Simulation summary

compound & space group & theory & remark & energy of mixing ΔE_mix (reference states: GaAl3N4 and BAl3N4, both in space group Pm) [meV per atom] \\
\hline
GaBAl6N8 & Pm, #6 & PBEsol+D3(BJ) & doubtful: it includes the strain energy of another functional's geometry & 22.03 \\